Q: What does r²SCAN, from the optical spectrum give for HfGeS (P4/nmm)?
A: The intraband plasma frequency is 3.17 eV.